DFT results

When a surface Co atom (bonded to 9 Co, and to N of the adsorbate; 0.4 Å above the adsorbate-free surface's top heavy atom) beside intact adsorbed SiMe3(NMe2) on bare Co(0001) surface (adsorbed at a surface density of 1.19 × 10¹⁴ per cm²) is calculated with PBEsol ΔSCF on r²SCAN+rVV10 geometries (remark: its lab check passed, but had no case like this; about the mean of a spin-split line), the cobalt 2p3/2 core-electron binding energy shift (ΔCEBE) from the same level in the substrate is -0.21 eV.